Calculated properties

According to DFT-r2SCAN, an O atom (bonded to 1 In, 1 Ga and 2 Zn; 3.84 Å from the defect) at an O vacancy holding two H (charge +2; as one H on metal and a hydroxyl; the missing O was bonded to 4 In; nearest metals In at 2.0 Å, In at 2.2 Å, In at 2.3 Å, In at 2.5 Å and Ga at 3.5 Å) in amorphous 3:1:2 indium-gallium-zinc oxide (remark: not checked against measurements; a learned potential made the glass; includes a lasting rearrangement of the glass; without the cell's charged background, about 0.2 eV higher per unit of positive charge; with the core hole its sign may differ) has an initial-state chemical shift of the O 1s binding energy from its mean in the defect-free film of -0.12 eV and a change in the atom's initial-state O 1s binding energy on introducing the defect of 0.04 eV.

At the DFT-PBEsol level, the band of the rock of AsH2 bonded to Ge (one mode per cell) at the reacting site after the step AsH3(g) → AsH2* + H* (at the two atoms of one dimer (bare Ge and bare Ge)) on Si(001)-2×1 with all other surface sites capped by H (supercell cross-section 2.4 nm²) (remark: not checked against measurements; the product may have lower forms; rough, from few k-points) shows an infrared intensity per cell, sum of the two in-plane polarizations of 59 km/mol.

According to PBEsol + Boltzmann transport with a constant mean free path, Ni2Ga (space group P63/mmc) (r²SCAN geometry) (remark: the same calculation in r2SCAN missed its lab check; the lattice has imaginary phonons at 295 K in one or more functionals; so anisotropic that a polycrystal's value can lie far from the mean) has an effective carrier density derived from the magnitude of the averaged Hall coefficient at 295 K of 19.2 ×10²² cm⁻³ and a μ_H/λ at 295 K (mean free path λ in nm) of 0.276 cm2/V·s.

According to r2SCAN+rVV10, the reaction BuCHCH2 → C6H11* + H* (by C-H scission, with the H going to the surface's N; BuCHCH2 = 1-hexene) on bare TiN(100) (1.16 nm² cell) has a d_H-N (new bond, product state) of 1.02 Å.

At the LAK on r2SCAN geometries level, SnO2 (tetragonal, P42/mnm) with 4.17% Nb occupancy of the Sn site (1.1×10²¹ cm⁻³) (neutral dopants in a periodic supercell, undoped r2SCAN lattice parameters, without SOC) (remark: not checked against measurements; dopant states pin the Fermi level, so the carrier count is an estimate) shows a Fermi level position above the CBM of 0.317 eV.

At the LAK level, LaRh3 (space group R-3m) (r2SCAN structure) shows a ρ₀λ product along a (constant mean free path approximation) of 11.1 ×10⁻¹⁶ Ω m², a ρλ along the c axis at constant λ of 13.7 ×10⁻¹⁶ Ω m² and a ρλ product (constant mean free path, from the direction-averaged conductivity) of 11.8 ×10⁻¹⁶ Ω m².

According to r2SCAN+rVV10, an inhibitor layer of (dimethylamino)trimethylsilane (bound by SiMe3(NMe2) → SiC3H9* + C2H6N*, opening a bond of the surface) on a-SiO2 in the dried state (surface concentration of free OH: 1.4/nm²) with Si sites that are strained and exposed (simulation cell cross-section 1.45 nm²) (remark: this method missed its lab check on layers' densities and losses; one more molecule would fit; one patch of a glass that a learned potential made; the slab has a lower form) has a differential adsorption reaction energy per molecule, 0 → 0.7 molecules/nm² (negative = exothermic) of -3.64 eV and a differential adsorption reaction energy per molecule, 0.7 → 1.4 molecules/nm² (negative = exothermic) of -1.67 eV.

According to DFT-r2SCAN, an In atom (neighbours O at 2.14, 2.24, 2.25, 2.28, 2.28 and 2.30 Å; nearest metal In at 3.33 Å; 5.19 Å from the defect) at an O vacancy holding one H (charge 0; as H on metal; the missing O was bonded to 2 Ga and 1 Zn; nearest metals Ga at 1.8 Å, Ga at 1.9 Å, Zn at 2.6 Å, Ga at 3.5 Å and Zn at 3.6 Å) in amorphous In-Ga-Zn oxide (In:Ga:Zn = 1:3:2) (remark: not checked against measurements; a learned potential made the glass; this method's Ga and In couplings were 30 to 70% too small in two measured radicals; the isotropic part lacks core polarization; this form is never the stable one in HSE06) has a ¹¹⁵In hyperfine tensor average (A_xx + A_yy + A_zz)/3 of 65.1 MHz, an A_min(¹¹⁵In) (hyperfine principal value of smallest magnitude) of 64.3 MHz, an intermediate-magnitude principal value of the ¹¹⁵In hyperfine tensor of 64.5 MHz and a largest-magnitude principal value of the ¹¹⁵In hyperfine tensor of 66.4 MHz.

At the HSE06 at r2SCAN's lattice level, interstitial H in zircon-type HfSiO4 (charge -1, C2h symmetry, local vibrational mode: the 2nd highest of 2, a bend or wag of H across its bonds to Si and Si) shows a wave number within the harmonic approximation of 1450 cm⁻¹.

At the HSE06 on r2SCAN geometries level, a Zn atom (bonded to 3 O; to 4 O without the defect; 2.58 Å from the defect) at an O vacancy holding two H (charge +2; as one H on metal and a hydroxyl; the missing O was bonded to 2 Ga and 2 Zn; nearest metals Ga at 1.8 Å, Zn at 2.6 Å, Zn at 2.9 Å, Ga at 3.0 Å and Zn at 3.1 Å) in amorphous gallium zinc oxide with an atomic Ga:Zn ratio of 1:1 (remark: such values missed their lab check; a learned potential made the glass) shows a C_Q (e²qQ/h) of ⁶⁷Zn of 51.7 MHz.

According to DFT-r2SCAN, an O atom (bonded to 2 Ga and 1 Zn at 1.84 to 2.07 Å) in low-density amorphous structure of InGaZnO4 at 4.75 grams per cubic centimetre (no defects, quench #8) (remark: such values missed their lab check; a learned potential made the glass) has an oxygen-17 quadrupolar coupling C_Q of 4.89 MHz and a quadrupolar asymmetry of 0.63.

According to DFT-PBEsol, substitutional Co on the Ir site at the 1/2⟨110⟩ 60° dislocation in Ir (space group Fm-3m) (Burgers vector b = 1/2⟨110⟩, ξ = ⟨110⟩, glide on (111), linear defect density of 1 per 8.1 Å) has a d_NN(Co) at the dislocation core of 2.52 Å, a Löwdin charge on Co at the dislocation core of 0.32 e, a m_Hirshfeld(Co) at the dislocation core of 0.36 μ_B, a separation between the most favourable binding site and the centre of the dislocation core of 4.0 Å and a Voronoi excess volume of its most favourable core site before segregation of -2.1 %.

According to CCSD(T)//ωB97X-D3(BJ), I-atom loss on electron ionization of gaseous SnF3I (products: SnF3⁺ + I + 2 e⁻) (remark: not checked against measurements) has a thermochemical threshold at 0 K of 12.62 eV.

According to B2GP-PLYP-D3(BJ)//ωB97X-D3(BJ), the gas-phase ion-pair formation e⁻ + 4-ClC6H4NH2 → C6H6N⁺ (SMILES Nc1cc[c]cc1) + Cl⁻ + e⁻ (parent molecule: 4-chloroaniline) (remark: not checked against measurements) has a thermochemical threshold at 0 K of 8.32 eV.

According to RPBE//rev-vdW-DF2, Me-amd* + N2H4* → HMe-amd* + NH2NH* on the Rh(111) surface (HMe-amd: N,N'-dimethylacetamidine, Me-amd: N,N'-dimethylacetamidinate) (remark: not checked against measurements) has a surface reaction energy ΔE, each adsorbate in its own cell of 0.07 eV.

At the rev-vdW-DF2 level, the CH3CH(CH3)NC(CH3)(O)NCH(CH3)CH3 adsorbate on Co(0001) shows a Bader net charge Q_ads of -1.31 e, an adsorbate-induced work function change, one adsorbate per 1.33 nm² of -1.16 eV and a largest harmonic frequency of the adsorbed species of 3073 cm⁻¹.